fcc-Al(100) + 1 O adatom/cell, cell cross-section parallel to the surface: 128 Å² by LAK + Boltzmann transport (remark: the same calculation in r2SCAN missed its lab check) => diffuseness 1 - p of electron scattering (share of drift momentum lost, 0 if specular) 0.298, added resistivity times thickness per surface of a thick film 3.45 μΩ cm nm, diffuse-scattering cross-section per defect 29.4 Å², rise in resistivity times thickness over the clean surface's, scaled to one defect per nm² 3.40 μΩ cm nm
clean, flat bcc Mo(411) surface, 1×1 surface unit cell by r²SCAN + Boltzmann transport (remark: this method missed its lab check) => diffuseness 1 - p of electron scattering (share of drift momentum lost, 0 if specular) 0.573, added resistivity times thickness per surface of a thick film (averaged over current directions) 7.10 μΩ cm nm, added resistivity times thickness per surface of a thick film (current along [01-1]) 8.17 μΩ cm nm, added resistivity times thickness per surface of a thick film (current along [1-2-2]) 6.02 μΩ cm nm, diffuseness 1 - p of electron scattering (share of drift momentum lost, 0 if specular) (before relaxation) 0.543, added resistivity times thickness per surface of a thick film (if it were fully diffuse) 12.39 μΩ cm nm